First-principles data

## short-circuited W(110)/Pca2_1-Hf₀.₅Zr₀.₅O₂(001)/W(110) heterostructure, 8 cation planes thick, ordered alloy, bcc W strained to fit the film, abrupt single-domain model, polarization counted from cubic fluorite, with 1 O added for each outermost cation at its top interface, polarized away from the top interface, at the interface that the polarization points toward
r2SCAN+rVV10 results
remark: not checked against measurements
surface density of contacts between the film's Hf and the electrode's W: 15.1 per nm²
shortest contact distance between film Hf and electrode W atoms: 2.85 angstrom
mean separation of film Hf and electrode W atoms in contact across the interface: 3.31 angstrom

## shorted capacitor of polar (Pca21) Hf0.5Zr0.5O2 (001) on Ti-ended TiN(111) and under W(110), 8 cation planes thick, ordered alloy, rock-salt TiN and bcc W strained to fit the film, abrupt single-domain model, polarization counted from cubic fluorite, polarized away from the top interface, at the interface that the polarization points away from
r2SCAN+rVV10 results
remark: not checked against measurements; the film became distorted at an interface
surface density of contacts between the film's Hf and the electrode's W: 15.1 per nm²
shortest contact distance between film Hf and electrode W atoms: 2.91 angstrom
mean separation of film Hf and electrode W atoms in contact across the interface: 3.49 angstrom

## short-circuited WSi₂(001)/HfO₂(001)/WSi₂(001) capacitor with a ferroelectric Pca2_1 film and Si-terminated electrodes, 8 cation planes thick, tetragonal WSi2 strained to fit the film, abrupt single-domain model, polarization counted from cubic fluorite, at the interface that the polarization points toward
r2SCAN+rVV10 results
remark: not checked against measurements; the film reconstructed here
surface density of contacts between the film's Hf and the electrode's W: 7.6 per nm²
shortest contact distance between film Hf and electrode W atoms: 3.44 angstrom
mean separation of film Hf and electrode W atoms in contact across the interface: 3.79 angstrom

## shorted metal-ferroelectric-metal structure of Pca2_1 Hf₀.₅Zr₀.₅O₂(001) with W-terminated WN(0001) as top and bottom electrodes, 8 cation planes thick, ordered alloy, NiAs-type WN strained to fit the film, abrupt single-domain model, polarization counted from cubic fluorite, at the interface that the polarization points away from
r2SCAN+rVV10 results
remark: not checked against measurements; the electrode is strained by up to 7.2%
surface density of contacts between the film's Hf and the electrode's W: 15.1 per nm²
shortest contact distance between film Hf and electrode W atoms: 3.16 angstrom
mean separation of film Hf and electrode W atoms in contact across the interface: 3.51 angstrom

## a shorted capacitor of polar (Pca21) Hf0.5Zr0.5O2 (001) between Si-ended WSi2(001) electrodes, 8 cation planes thick, ordered alloy, tetragonal WSi2 strained to fit the film, abrupt single-domain model, polarization counted from cubic fluorite, at the interface that the polarization points away from
r2SCAN+rVV10 results
remark: not checked against measurements
surface density of contacts between the film's Hf and the electrode's W: 1.9 per nm²
shortest contact distance between film Hf and electrode W atoms: 4.00 angstrom
mean separation of film Hf and electrode W atoms in contact across the interface: 4.00 angstrom